Computed values

D022 VAl3, Zr_Al (site 2 of 2), 6.67% Zr-doped by DFT-r2SCAN => density of states within about 0.4 eV of the Fermi level 0.367 states/eV per atom
Fe2Si (P-3m1), Ir_Fe (next to 2 Fe and 6 Si), site fraction 1/24 by DFT-r2SCAN (remark: doubtful: the cell isn't fully relaxed) => density of states within about 0.4 eV of the Fermi level 0.479 states/eV per atom, spin polarisation near the Fermi level 5.77 %, net spin moment of the cell 29.21 μB, largest spin moment on one atom 2.859 μB
γ-TiAl (P4/mmm) by SCAN => density of states within about 0.4 eV of the Fermi level 0.782 states/eV per atom
LaYAuSi3 (Fmmm), Zn_Au, site fraction 1/4 by DFT-PBEsol => density of states within about 0.4 eV of the Fermi level 0.346 states/eV per atom
HfFe2Ni3 (Imm2) by DFT-PBEsol => density of states within about 0.4 eV of the Fermi level 0.955 states/eV per atom, spin polarisation near the Fermi level -43.92 %, shear modulus (Hill average) 91.31 GPa, Young's modulus (Hill average) 237.6 GPa, highest zone-centre vibration of the computed cell 398.1 cm⁻¹, largest spin moment on one atom 2.119 μB
Nb6AlGaC2 (Amm2) by DFT-PBEsol => density of states within about 0.4 eV of the Fermi level 0.452 states/eV per atom, energy of mixing from Nb3GaC and Nb3AlC in the Cmcm structure -0.008 meV/atom
V2MoFe (Fm-3m), Mn_Fe, site fraction 1/8 by DFT-PBEsol => density of states within about 0.4 eV of the Fermi level 0.683 states/eV per atom
Cr5B2P (Fmmm), Mo_Cr (9-fold site), site fraction 1/20 by DFT-PBEsol => density of states within about 0.4 eV of the Fermi level 0.988 states/eV per atom